Simulation summary

1. reaction TiBr4* + H* → TiBr3* + HBr* on Si/Ti-terminated C54-TiSi2(131) (axes a < b < c): RPBE//rev-vdW-DF2 (remark: probably too high; only an estimate, as no saddle converged) activation barrier from the separately adsorbed reactants 0.91 eV
2. F* + NH3* → HF* + NH2* on Si-terminated TaSi2(10-12): optB88-vdW//rev-vdW-DF2 (remark: the same calculation in rev-vdW-DF2 missed its lab check; the saddle is mainly another motion than the bond's breaking) activation barrier from the separately adsorbed reactants 1.26 eV
3. formation of HF* and Al* from AlF* and H* on W(110): r2SCAN+rVV10//rev-vdW-DF2 (remark: the same calculation in rev-vdW-DF2 missed its lab check) activation barrier from the separately adsorbed reactants 2.78 eV
4. reaction Ru(EtCp)* + H* → Ru* + EtCpH* on Ru(10-15), EtCpH: 1-ethylcyclopentadiene: rev-vdW-DF2 (remark: this method missed its lab check; the saddle is only one stage's, and another may be higher; DFT didn't follow the whole path) activation barrier from the separately adsorbed reactants 1.82 eV
5. MoF6* + SiH3* → MoF5* + SiH3F* on tetragonal MoSi2(112) (Si termination): r2SCAN+rVV10//rev-vdW-DF2 (remark: the same calculation in rev-vdW-DF2 missed its lab check; the saddle is only one stage's, and another may be higher; DFT didn't follow the whole path) activation barrier from the separately adsorbed reactants 1.85 eV
6. NH3* + O* -> NH2* + OH* on Co/Si-terminated CoSi2 (110): rev-vdW-DF2 (remark: this method missed its lab check; the saddle has no imaginary mode on a rigid slab) activation barrier from the separately adsorbed reactants 0.80 eV
7. the reaction CH2* + O* → CH* + OH* on Mo(111): RPBE//rev-vdW-DF2 activation barrier from the separately adsorbed reactants 0.70 eV
8. H2O(ad) + Cl(ad) → HCl(ad) + OH(ad) on IrSi(011) (Si termination, b < a < c): optB88-vdW//rev-vdW-DF2 (remark: the same calculation in rev-vdW-DF2 missed its lab check; only an estimate, as no saddle converged; the top lies below the separated reactants or products) activation barrier from the separately adsorbed reactants 0.40 eV
9. surface reaction H2O(ads) + O(ads) → 2 OH(ads) on Al/Rh-terminated RhAl(110): optB88-vdW//rev-vdW-DF2 (remark: the same calculation in rev-vdW-DF2 missed its lab check) activation barrier from the separately adsorbed reactants 0.33 eV
10. step in which adsorbed CH3N(CH3)CHCHN(CH3)CH3 and adsorbed O react to give adsorbed CH3N(CH3)CHCN(CH3)CH3 and adsorbed OH on Co(0001): RPBE//rev-vdW-DF2 activation barrier from the separately adsorbed reactants 0.97 eV
11. hydrogenation of the surface acac ligand to Hacac* by H2O*, leaving OH*, on Ir(111), Hacac: acetylacetone (enol), acac: acetylacetonate: optB88-vdW//rev-vdW-DF2 (remark: the same calculation in rev-vdW-DF2 missed its lab check; the top lies below the separated reactants or products) activation barrier from the separately adsorbed reactants 0.17 eV
12. the reaction Ni(tmeda)Cl2* + Al(C2H5)3* → Ni(tmeda)Cl* + Al(C2H5)3Cl* on Al/Ni-terminated NiAl(110), tmeda: tetramethylethylenediamine: RPBE//rev-vdW-DF2 (remark: only an estimate, as no saddle converged; further bonds break past the saddle) activation barrier from the separately adsorbed reactants 0.57 eV
13. step in which adsorbed CH3N(CH3)CHC(CH2)O and adsorbed O react to give adsorbed CH3N(CH2)CHC(CH2)O and adsorbed OH on Cu(111): optB88-vdW//rev-vdW-DF2 (remark: the same calculation in rev-vdW-DF2 missed its lab check) activation barrier from the separately adsorbed reactants 0.53 eV
14. reaction H2O* + O* → 2 OH* on Al-terminated θ-CuAl2(001): r2SCAN+rVV10//rev-vdW-DF2 (remark: the same calculation in rev-vdW-DF2 missed its lab check; the top lies below the separated reactants or products) activation barrier from the separately adsorbed reactants -0.03 eV
15. the reaction Rh(acac)(cod)* + O* → Rh(CH3C(O)CHC(CH2)O)(cod)* + OH* on Rh(211), acac: acetylacetonate, cod: 1,5-cyclooctadiene: r2SCAN+rVV10//rev-vdW-DF2 (remark: the same calculation in rev-vdW-DF2 missed its lab check; the slab's lower magnetic state isn't used) activation barrier from the separately adsorbed reactants 1.00 eV
16. step in which adsorbed CHCHC(CHC)CHCH and adsorbed O react to give adsorbed CHCHC(CHC)CHC and adsorbed OH on Ni(111): r2SCAN+rVV10//rev-vdW-DF2 (remark: the same calculation in rev-vdW-DF2 missed its lab check) activation barrier from the separately adsorbed reactants 1.25 eV